Compound, Symmetry, System, Theory, Remark, Result, experiment
rhombohedral EuSnSeTe, "R3̄m, No. 166", -, DFT (PBEsol), -, Debye temperature derived from elastic moduli 206.7 K, -
cubic PbS₂, "Pa3̄, No. 205", -, HSE06 hybrid DFT, -, unit cell dimension a 6.937 Å; theoretical density 5.398 g cm⁻³; average nearest-neighbor distance 2.379 Å; mean bond length at the Pb site for 6-fold coordination 2.993 Å, -
orthorhombic ordered Mg₀.₅Zn₀.₅O, "Cmmm, No. 65", -0.75% biaxial strain in the (001) plane, PET-OMAD-S (machine-learned potential), -, strain energy 0.533 meV/atom; direction-averaged in-plane stress σip (positive for tension) -0.900 GPa, -
orthorhombic LaIBr₂, "Cmc2₁, No. 36", "+2% uniaxial strain along [100], other dimensions held", HISS, -, computed energy band gap 4.1 eV, -
orthorhombic MoPt₂Cu, "Pmmm, No. 47", -, HSE06 hybrid DFT, -, cell volume per atom 14 Å³/atom, -
trigonal Ru₂NiAl₃, "P3̄m1, No. 164", -, WC+SOC, -, electronic density of states near the Fermi level (within about 0.2 eV) 0.235 states/eV per atom, -
Ta6Ge2P, P-62m, -, DFT (PBEsol), -, formation energy from the elements -0.5 eV atom⁻¹, -
Mn4BC, I422, -, DFT (PBEsol), -, electronic density of states near the Fermi level (within about 0.2 eV) 1.135 states/eV per atom; Hill-averaged shear modulus GH 114.7 GPa; isotropic Young's modulus in the Voigt–Reuss–Hill (VRH) scheme 310.3 GPa; C11 583.5 GPa; C12 225.6 GPa; C13 318.6 GPa, -
cubic ZrTaZn₄, "F4̄3m, No. 216", -, DFT (PBEsol), without LO-TO splitting, highest Γ-point phonon frequency 308 cm⁻¹, -
triclinic CoC₂N₂S₂, "P1̄, No. 2", -, rVV10, -, formation energy from the elements 0.1 eV atom⁻¹, "CoC2N2S2 (C2/m): formation enthalpy 24.2 kcal/mol (298 K, thiocyanate)"
Au2Ag3, R-3m, on the lattice of Ni2Ag3, HSE06 hybrid DFT, -, electronic density of states near the Fermi level (within about 0.2 eV) 0.215 states/eV per atom, -
cubic RbMgCl₃, -, -0.5% biaxial strain in the (110) plane, PBEsol+D3, -, min. optical phonon freq. at Γ (imag. as negative) 81.92 cm⁻¹, -
Mg2HgZnTe4, P3m1, -, PBEsol+D3(BJ), -, computed energy band gap 0.8 eV, -
monoclinic H₂HgF₄, "C2/m, No. 12", at 1.5 GPa, HSE06+D3, -, min. optical phonon freq. at Γ (imag. as negative) 95.42 cm⁻¹, -
rhombohedral NaBiZr₂O₆, "R3, No. 146", -, SevenNet-0 (machine-learned potential), -, formation energy from the elements -2.6 eV atom⁻¹, -
monoclinic ordered SiTe₀.₅S₁.₅, "C2, No. 5", -, DFT (PBEsol), -, bulk elastic modulus 24 GPa, -
tetragonal Zr₂Si₂TeSe, "P4mm, No. 99", -, r2SCAN meta-GGA, -, unit cell dimension a 3.631 Å; unit-cell edge length c 9.512 Å; theoretical density 5.895 g cm⁻³; average nearest-neighbor distance 2.734 Å; shortest Zr–X distance (X in the first shell) 2.771 Å; longest center-to-vertex distance in the Zr coordination polyhedron 2.927 Å, -
tetragonal AuAg₄, "I4/m, No. 87", at 2.5 GPa, HSE06 hybrid DFT, -, computed energy band gap 0.0 eV, -
tetragonal InAl₂P₃, "I4̄m2, No. 119", -, GFN1-xTB (tight binding), -, cell volume per atom 23 Å³/atom, -
hexagonal SrPdCd₄, "P6̄m2, No. 187", -, SCAN+rVV10, -, electronic density of states near the Fermi level (within about 0.2 eV) 0.492 states/eV per atom, -
monoclinic Sr₂Sn₄Sb₃As, "Cm, No. 8", -, HSE06 hybrid DFT, -, computed energy band gap 0.2 eV, -
orthorhombic Cs₂Cu₂Cl₂IBr, "Amm2, No. 38", +3% uniaxial strain along [001], r2SCAN meta-GGA, -, computed energy band gap 2.1 eV, -
tetragonal ZrMo₃Ge₂, "I4mm, No. 107", on the lattice of ZrTi3Ge2, r2SCAN meta-GGA, -, "electronic density of states near the Fermi level (within about 0.2 eV) 0.847 states/eV per atom; Drude ħω_p (rms average over x, y and z) 4.339 eV; bare in-plane plasma frequency ωp,ab 4.282 eV; ωp ∥ c 4.452 eV; ρ0λ averaged over transport directions 10.59 10⁻¹⁶ Ω m²; ab-plane ρ × λ 10.61 10⁻¹⁶ Ω m²", -
triclinic Au₆ZnCu₂, "P1̄, No. 2", -, DFT (PBEsol), -, formation energy from the elements -0.1 eV atom⁻¹, -